Computed values

Hg2MgSTe2 in P1, no. 1 by HISS => G_H 16.94 GPa, Young's modulus (Voigt–Reuss–Hill average) 45.41 GPa, Poisson's ratio (Hill) 0.341, polycrystalline longitudinal sound velocity 3.304 km/s, transverse elastic wave velocity in the polycrystal 1.624 km/s, Debye temperature derived from elastic moduli 173.3 K
Al4In3P2As5 in Cm, no. 8 by hybrid DFT (HSE06) => G_H 39.29 GPa, Young's modulus (Voigt–Reuss–Hill average) 99.50 GPa, Poisson's ratio (Hill) 0.266, empirically estimated Vickers hardness 5.934 GPa, polycrystalline longitudinal sound velocity 5.339 km/s, transverse elastic wave velocity in the polycrystal 3.014 km/s
chalcopyrite silver indium sulfide by DFT (r2SCAN) => G_H 14.97 GPa, Young's modulus (Voigt–Reuss–Hill average) 41.43 GPa, elastic tensor component C11 71.17 GPa, elastic tensor component C12 53.62 GPa, elastic tensor component C13 53.56 GPa, elastic tensor component C33 69.59 GPa
V2Ta2C3 in C2/m, no. 12 by PET-OMAD-S (machine-learned potential) => G_H 141.6 GPa, Young's modulus (Voigt–Reuss–Hill average) 354.1 GPa, Poisson's ratio (Hill) 0.251, polycrystalline longitudinal sound velocity 6.301 km/s, transverse elastic wave velocity in the polycrystal 3.634 km/s, Debye temperature derived from elastic moduli 539.2 K
Ti2TaZn6 in P6/mmm by PET-MAD-S 1.6 (machine-learned potential) => G_H 58.54 GPa, Young's modulus (Voigt–Reuss–Hill average) 148.2 GPa, elastic tensor component C11 190.1 GPa, elastic tensor component C12 51.73 GPa, elastic tensor component C13 76.60 GPa, elastic tensor component C33 158.1 GPa
SnSO in Imma, no. 74 by MACE-MPA-0 (machine-learned potential) => G_H 27.46 GPa, Young's modulus (Voigt–Reuss–Hill average) 69.85 GPa, Poisson's ratio (Hill) 0.272, polycrystalline longitudinal sound velocity 4.255 km/s, transverse elastic wave velocity in the polycrystal 2.382 km/s, Debye temperature derived from elastic moduli 295.4 K
In3MgLaSr3 in R3m, no. 160 by PET-MAD-S 1.6 (machine-learned potential) => G_H 18.75 GPa, Young's modulus (Voigt–Reuss–Hill average) 47.01 GPa, highest zone-center phonon frequency of the computed cell 175.2 cm⁻¹, mixing enthalpy with respect to R-3m La4MgIn3 and R-3m Sr4MgIn3 8.255 meV per atom, Poisson's ratio (Hill) 0.254, polycrystalline longitudinal sound velocity 3.419 km/s
Ti2Au2AlTl in P-4m2 by PET-OMat-S+D3(BJ) (machine-learned potential) => G_H 47.46 GPa, Young's modulus (Voigt–Reuss–Hill average) 125.3 GPa, mixing enthalpy with respect to F-43m TiAuAl and F-43m TiAuTl -4.557 meV per atom, Poisson's ratio (Hill) 0.321, polycrystalline longitudinal sound velocity 4.201 km/s, transverse elastic wave velocity in the polycrystal 2.159 km/s
VMo3Ga2C2 in P3m1 by PET-MAD-S 1.6 (machine-learned potential) => G_H 84.61 GPa, Young's modulus (Voigt–Reuss–Hill average) 218.0 GPa, elastic tensor component C11 261.2 GPa, elastic tensor component C12 102.3 GPa, elastic tensor component C13 137.9 GPa, elastic tensor component C33 268.8 GPa
CuHg2AlSe4 in Pmn21 by PET-OMat-S (machine-learned potential) => G_H 18.56 GPa, Young's modulus (Voigt–Reuss–Hill average) 49.57 GPa, highest zone-center phonon frequency of the computed cell 337.8 cm⁻¹, Poisson's ratio (Hill) 0.335, polycrystalline longitudinal sound velocity 3.420 km/s, transverse elastic wave velocity in the polycrystal 1.702 km/s
SnSiS2Te2 in P2_1, no. 4 by PET-OMat-S+D3(BJ) (machine-learned potential) => G_H 8.28 GPa, Young's modulus (Voigt–Reuss–Hill average) 20.80 GPa, highest zone-center phonon frequency of the computed cell 508.3 cm⁻¹, mixing enthalpy with respect to P21/c SiSTe and P21/c SnSTe 2.851 meV per atom, Poisson's ratio (Hill) 0.255
Al4Mo2Sc in I4/mmm, no. 139 by PET-OMAD-S (machine-learned potential) => G_H 83.38 GPa, Young's modulus (Voigt–Reuss–Hill average) 206.3 GPa, elastic tensor component C11 228.6 GPa, elastic tensor component C12 93.64 GPa, elastic tensor component C13 62.83 GPa, elastic tensor component C33 282.8 GPa
In4Se3S in P1 by SevenNet-0+D3(BJ) (machine-learned potential) (remark: doubtful: it relaxed to a cell whose proportions differ from the given one's by over 8%) => G_H 10.29 GPa, Young's modulus (Voigt–Reuss–Hill average) 27.84 GPa, highest zone-center phonon frequency of the computed cell 259.2 cm⁻¹, mixing enthalpy with respect to C2/m InSe and C2/m InS 1.692 meV per atom, Poisson's ratio (Hill) 0.352
AuPtTi in P4/nmm, no. 129 by PET-OMat-S (machine-learned potential) => G_H 57.85 GPa, Young's modulus (Voigt–Reuss–Hill average) 155.7 GPa, elastic tensor component C11 206.3 GPa, elastic tensor component C12 173.3 GPa, elastic tensor component C13 119.6 GPa, elastic tensor component C33 275.9 GPa
AuBa2N in R-3m, no. 166 by MACE-MPA-0+D3(BJ) (machine-learned potential) => G_H 17.72 GPa, Young's modulus (Voigt–Reuss–Hill average) 46.45 GPa, elastic tensor component C11 60.79 GPa, elastic tensor component C12 28.18 GPa, elastic tensor component C13 29.53 GPa, elastic tensor component C33 72.94 GPa
Al3Ga2N5 in C2/m, no. 12 by PET-OMat-S (machine-learned potential) => G_H 167.5 GPa, Young's modulus (Voigt–Reuss–Hill average) 405.2 GPa, Poisson's ratio (Hill) 0.209, polycrystalline longitudinal sound velocity 9.190 km/s, transverse elastic wave velocity in the polycrystal 5.573 km/s, Debye temperature derived from elastic moduli 883.4 K